Within PBEsol, a neutral zirconium vacancy (site 4 of 4) in Ga4Zr8CN3 [P-3m1] (periodic cell with 48 atoms) is found to have a density of electronic states g(E) within roughly 0.4 eV on either side of the Fermi level of 0.372 states/eV per atom.

Within HSE06, a neutral U vacancy in Cs2UO4 [Cmmm] (28-atom cell) is found to have a calculated energy separation between the highest filled and lowest empty states of 0.701 eV, a net spin magnetization integrated over the cell of 6 μ_B and a maximum local spin moment of 0.746 μ_B.

Within HSE06, a (001)-oriented calcium metagermanate surface [C2/c] (slab thickness = 10.7 Å) is found to have a conduction band minimum below the vacuum level of 2.16 eV.

Within r2SCAN+rVV10, a (101)-oriented CoTa4P surface [P4/mcc] (slab thickness = 7.7 Å) is found to have a calculated energy gap of 0.00 eV.

RuAsTe [P21/c] was studied in rSCAN (remark: doubtful: it includes the strain energy of another functional's geometry), where its formation energy equals -0.47 eV per atom.

a (010)-oriented Sn2Pd13 surface [P-1] (slab thickness = 11.9 Å) was studied in r²SCAN, where its workfunction equals 4.73 eV.

Within r²SCAN, PtNi4Cu4 [I4/mmm] is found to have a lowest Γ-point phonon frequency excluding acoustic modes (imaginary reported as negative) of 126.9 cm-1.

Within optB88-vdW, indium on the antimony site in Hf4SbAs2P [P-6m2] (site fraction 1/4) (remark: doubtful: it includes the strain energy of another functional's geometry) is found to have a substitution energy E_sub of 1.35 eV.

Within PBEsol, Sc6Sb5Se [C2/m] is found to have a calculated energy gap of 0.00 eV.

Zn2Ag2Ca3P4 [P-3m1] was studied in r²SCAN, where its lattice constant a equals 4.213 Å and its lattice parameter c equals 14.51 Å.

Within PBEsol, a (110)-oriented cadmium germanium nitride surface [I-42d] (slab thickness = 6.9 Å) is found to have an IP of 5.60 eV.

AlIn3ScN5 [Imm2] was studied in LDA, where its mh* (harmonic average over directions) equals 0.696 m₀.

Within MACE-MPA-0 (machine-learned potential), platinum on the hafnium site in dihafnium silicide [I4/mcm] (site fraction 1/16) is found to have a substitution energy E_sub of 0.49 eV.

strontium phosphide [P-3m1] was studied in r²SCAN, where its mh* (harmonic average over directions) equals 0.431 m₀.

A neutral zinc vacancy (site 1 of 2) in Zn6CdMgSe8 [P-4m2] (32-atom supercell, referenced to the pure elements) was studied in vdW-DF2 (remark: doubtful: it includes the strain energy of another functional's geometry), where its E_f equals 2.94 eV.

Within HISS, a (110)-oriented AlIrMnNb surface [F-43m] (slab thickness = 10.7 Å) (remark: doubtful: it includes the strain energy of another functional's geometry) is found to have a surface energy of 1.67 J/m2.

Within r2SCAN+rVV10, cadmium on the silicon site in sinoite (disilicon dinitride oxide) (site fraction 1/16) is found to have a calculated largest eigenvalue gap in the neighborhood of the Fermi level of 4.335 eV and a calculated energy separation between the highest filled and lowest empty states of 0.168 eV.

Within LDA, pyrochlore-type scandium disilicate is found to have a calculated energy gap of 3.71 eV.

Within LDA, In4Au4Te7Se [Cm] (remark: doubtful: it includes the strain energy of another functional's geometry) is found to have an enthalpy of mixing ΔH_mix from the I-42m end members AuInTe2 and AuInSe2 of 3.333 meV/atom.

A neutral antimony antisite on the scandium site (next to 4 Sb and 2 Se) in Sc4Sb3Se [Cmmm] (periodic cell with 32 atoms) was studied in PBEsol, where its density of electronic states g(E) within roughly 0.4 eV on either side of the Fermi level equals 0.337 states/eV per atom.

Within PBEsol, Cd3S2Se [Immm] is found to have a density of electronic states g(E) within roughly 0.4 eV on either side of the Fermi level of 0.228 states/eV per atom.

Within r²SCAN, Ir5W4Mg [P4/mmm] is found to have a lattice constant a of 2.792 Å and a lattice parameter c of 19.13 Å.

CuSn2 [Fm-3m] was studied in PET-OMat-S (machine-learned potential), where its Hill-averaged shear modulus GH equals 16.26 GPa, its Hill Young's modulus EH equals 45.06 GPa, its elastic stiffness c11 equals 104.3 GPa, its elastic stiffness c12 equals 46.29 GPa, its elastic stiffness c44 equals 10.81 GPa and its isotropic Poisson ratio (VRH) equals 0.386.

Within r²SCAN, zinc on the gallium site (site 1 of 2) in GaSr3Sb3 [P21/c] (site fraction 1/8) (remark: doubtful) is found to have a substitution energy E_sub of 0.15 eV.